| compound | space group | method | remark | result |
|---|---|---|---|---|
| Cu(111) deposited on cubic perovskite-structured KTaO3(110) | - | r²SCAN+rVV10 with HSE06 band edges | - | electron barrier -0.344 eV |
| SrCaSn(100)/AlN(10-10) heterostructure | - | r²SCAN+rVV10 with HSE06 band edges | - | valence offset (film less substrate) 3.57 eV; conduction offset (film less substrate) -1.45 eV |
| ZrH2(112) on SnWO4(010) | - | r²SCAN+rVV10 | this method failed a lab check: work of separation | work of separation 1.36 J/m² |
| Ba2TiO4(001) contacted by hexagonal C(0001) | - | r²SCAN+rVV10 with HSE06 band edges | this method failed a lab check: a barrier's change between two metals on one substrate | electron barrier 4.71 eV; hole barrier 1.06 eV |
| Hg3SiS2F6 | P-3m1 | r²SCAN+rVV10 | - | net magnetic moment 0.00 μB per atom |
| WSeS/PtSSe heterobilayer | - | HSE06 with r²SCAN's spin-orbit shift | - | calculated lower sheet's gap 2.11 eV; calculated upper sheet's gap 1.90 eV |
| KZnF3(100) on InP(100), lattice match 2 | - | r²SCAN+rVV10 | - | work of separation 1.11 J/m²; shortest distance across 2.12 Å; interface dipole 0.0515 eV |
| GeSe(100) contacted by CoSn(0001) | - | r²SCAN+rVV10 with HSE06 band edges | this method failed a lab check: a barrier's change between two metals on one substrate | electron barrier 0.521 eV; hole barrier 0.811 eV |
| cubic perovskite NpBaO3 | - | r2SCAN | the magnetic order is undecided | net magnetic moment 0.00 μB per atom |
| Cmc21 Ag2GeS3(010) on P42/mnm MgF2(110) | - | r²SCAN+rVV10 | - | work of separation 0.597 J/m²; shortest distance across 2.00 Å; interface dipole -0.241 eV |
| Ta2GaC(0001) on Ru(10-11), lattice match 3 | - | r²SCAN+rVV10 | - | work of separation 6.10 J/m²; shortest distance across 2.44 Å; contact potential -0.0748 eV |
| PbS(110)/cubic CsPbBr3(110) heterostructure, lattice match 2 | - | r²SCAN+rVV10 with HSE06 band edges | - | valence offset (film less substrate) -0.112 eV; conduction offset (film less substrate) -0.690 eV |